| Formula | Symmetry | Method | CIELAB lightness L* | a* coordinate in CIELAB color space | CIELAB yellow-blue coordinate b* | CIELAB chroma C* |
|---|---|---|---|---|---|---|
| TaIr2 | C2/m, no. 12 | r2SCAN | 79 | 0.00 | -1 | 1 |
| Ti3Ni7P4 | C2/m, no. 12 | r2SCAN | 78 | 0.00 | 2 | 2 |
| ScTiIn2 | P4/mmm, no. 123 | r2SCAN | 74 | -2 | -1 | 2 |
| Sr4SnSi3 | Pmm2, no. 25 | r2SCAN | 70 | -5 | 1 | 5 |
| YPd2P2 | P4/nmm, no. 129 | r2SCAN | 74 | -2 | -1 | 2 |
| ZrCoCuAl | F-43m, no. 216 | r2SCAN | 73 | -1 | 2 | 2 |
| La2NiGa4Sn2 | I4/mmm, no. 139 | r2SCAN | 82 | 3 | 3 | 4 |
| VWCo6 | P-6m2, no. 187 | r2SCAN | 86 | -1 | 0.00 | 1 |
| Ni6InBi | P4/mmm, no. 123 | r2SCAN | 83 | 1 | 11 | 11 |
| ZrPtSb | Pnma, no. 62 | r2SCAN | 76 | 0.00 | 1 | 2 |
| Co2PdSe4 | Fd-3m, no. 227 | r2SCAN | 76 | -3 | 4 | 5 |
| Y2Ni3GaSi4 | P-4m2, no. 115 | r2SCAN | 75 | -2 | 1 | 3 |
| Ca3ZrNb2N6 | C2/m, no. 12 | r2SCAN | 55 | -7 | -12 | 14 |
| Mg4IrZn2 | R-3m, no. 166 | r2SCAN | 84 | 0.00 | 4 | 4 |
| SrCa4Pd5 | P4/mmm, no. 123 | r2SCAN | 85 | 1 | 17 | 17 |
| YPd4Ge | Pmma, no. 51 | r2SCAN | 80 | 1 | 0.00 | 1 |
| Pd8AuZn2 | C2/m, no. 12 | r2SCAN | 83 | 1 | 5 | 5 |
| Nb9PdAs7 | P-6, no. 174 | r2SCAN | 76 | 2 | 3 | 3 |
| ZrRhGe | P-62m | r2SCAN | 76 | -2 | 0.00 | 2 |
| Y3IrGa3Sn2 | P-62m, no. 189 | r2SCAN | 78 | -2 | 1 | 2 |
| Rh3Se8 | R-3, no. 148 | r2SCAN | 74 | -4 | 1 | 4 |
| W2Mo | P-3m1 | r2SCAN | 80 | 0.00 | 2 | 2 |
| YAu2Al4Si | P4/nmm, no. 129 | r2SCAN | 77 | -2 | 1 | 3 |
| Ti6CN5 | C2/m | r2SCAN | 71 | 28 | 29 | 40 |
| MoIr2Pt | Ama2 | r2SCAN | 83 | 0.00 | -2 | 2 |
| MgPd4PtSb | P4/mmm, no. 123 | r2SCAN | 82 | 1 | 2 | 2 |
| LaPdZnSi2 | I-4m2, no. 119 | r2SCAN | 74 | 0.00 | -4 | 4 |
| Hf2FeZn | P4/mmm, no. 123 | r2SCAN | 75 | 1 | -1 | 1 |
| TiIrZn | Cmcm | r2SCAN | 74 | 0.00 | -2 | 2 |
| TaV2Mn3 | P4/mmm, no. 123 | r2SCAN | 79 | -1 | 3 | 3 |
| ZrPd2Zn3 | P6/mmm | r2SCAN | 77 | 2 | -1 | 2 |
| BaZn11Al | C2/m, no. 12 | r2SCAN | 90 | -1 | -1 | 1 |